First-principles data

SevenNet-l3i5 (machine-learned potential) run on Cs₃RbIr₂Cl₂Br₁₀ (Pmm2), pressure: 8 GPa finished: volume = 25.8 Å³ per atom
r²SCAN-L run on Cs₂NbBr₄I₂ (I4/mmm) (remark: doubtful: it includes the strain energy of another functional's geometry) finished: energy of formation = -1.50 eV per atom
DFT (LDA) run on Al₃N₂As (I-4m2) finished: lowest optical phonon at the zone centre (negative if imaginary) = 131.6 cm⁻¹
SG4 run on Ca₆SnSiO₂ (P4/mmm) finished: volume = 21.2 Å³ per atom